rhombohedral Co5Te6 [R-3, no. 148]
functional: TM
remark: doubtful: it includes the strain energy of another functional's geometry
formation energy: -0.19 eV per atom

monoclinic InAlGaP3 [Cm, no. 8]
functional: PBEsol
formation energy: -0.22 eV per atom

orthorhombic Ba2Si [Pnma, no. 62]
functional: vdW-DF3-opt1
volume: 36.5 Å³ per atom

cubic CaYAuGe [F-43m, no. 216]
functional: HSE06
remark: doubtful: it includes the strain energy of another functional's geometry
formation energy: -0.78 eV per atom

monoclinic Au8CuGe2(0 1 0) [C2/m, no. 12], film thickness 10.6 Å
functional: HISS
remark: doubtful: it includes the strain energy of another functional's geometry
surface energy: 0.87 J/m²

Pt3NiO8, neutral vacancy on the Pt sublattice in a sheet, cell size N_atoms = 36
functional: HSE06
remark: doubtful
ionization energy: 8.55 eV

Mg3RuPd2Sn3 [P-62m], (10-10) surface, 6.6 Å film
functional: PBEsol
surface energy: 1.15 J/m²

trigonal BaSrPt [P3m1, no. 156], neutral vacancy on the Ba sublattice, 27 atoms per supercell, pure elements as reference
functional: PET-OMAD-S (machine-learned potential)
formation energy: 2.39 eV

Zr4S5SeTe2 [Pm], sheet, 2 layers
functional: mBEEF
remark: doubtful
electron affinity: 5.33 eV

orthorhombic Cu2HgSiS2Se2(1 1 0) [Fmm2, no. 42], film thickness 5.6 Å
functional: r2SCAN+SOC
remark: doubtful: it includes the strain energy of another functional's geometry
surface energy: 0.34 J/m²

NpCo2 [Fd-3m], neutral Co vacancy, 24-atom cell
functional: PBEsol
remark: doubtful
density of states within about 0.4 eV of the Fermi level: 2.083 states/eV per atom
net spin moment of the cell: 13.74 μB
largest spin moment on one atom: 2.176 μB

triclinic Ge6SSeTe4 [P1, no. 1], neutral vacancy on the Te sublattice (site 1 of 4), 24 atoms per supercell, pure elements as reference
functional: r²SCAN
formation energy: 2.03 eV

hexagonal Sc10Ga3Sb3 [P-62m, no. 189], neutral antisite Sc on the Sb sublattice, cell size N_atoms = 32
functional: PBEsol
density of states within about 0.4 eV of the Fermi level: 0.942 states/eV per atom

trigonal Nb2CSe2 [P-3m1, no. 164], 2D sheet, 1-layer
functional: r2SCAN+D3(BJ)
formation energy: -0.87 eV per atom

W3MoS4Se2Te2 [P3m1], P substituting for S (site 4 of 4), 1 in 16
functional: rVV10
remark: doubtful
net spin moment of the cell: 0.226 μB
largest spin moment on one atom: 0.028 μB

4Hb-TaS2, Sb atom occupying a S lattice site (site 1 of 2), 1-in-24 replacement
functional: OFR2
density of states within about 0.4 eV of the Fermi level: 0.523 states/eV per atom

monoclinic TaSnSSe3 [Pm, no. 6], 2D sheet, layer count 2
functional: r2SCAN+rVV10
remark: doubtful
work function: 5.30 eV

monoclinic Sc2Te5S [Cm, no. 8]
functional: rev-vdW-DF2
formation energy: -0.78 eV per atom

tetragonal ZnGeN2 [I-42d, no. 122]
functional: HSE06
remark: doubtful: two programs disagree under PBEsol
formation energy: -0.29 eV per atom

tetragonal BaRh2Ge2(1 0 1) [I4/mmm, no. 139], film thickness 11.8 Å
functional: HSE06
remark: doubtful: it includes the strain energy of another functional's geometry
surface energy: 1.28 J/m²

trigonal MgAcReO6(11-20) [P312, no. 149], film thickness 5.2 Å
functional: revTPSS
electron affinity: 4.46 eV

CuAlTe2 [I-42d], Sn substituting for Cu, 1 in 10
functional: OFR2
remark: doubtful: it includes the strain energy of another functional's geometry
substitution energy: 2.49 eV

hexagonal SrZn2 [P63/mmc, no. 194]
functional: HSEsol
density of states within about 0.4 eV of the Fermi level: 0.437 states/eV per atom

rhombohedral MnBi2GeS6 [R3, no. 146]
functional: HSE06
remark: not the ground state; doubtful: the moment doesn't fit the electron count, so bands are partly filled on this k-mesh
calculated widest gap near the Fermi level: 0.342 eV
calculated gap between filled and empty levels: 0.000 eV
largest spin moment on one atom: 3.904 μB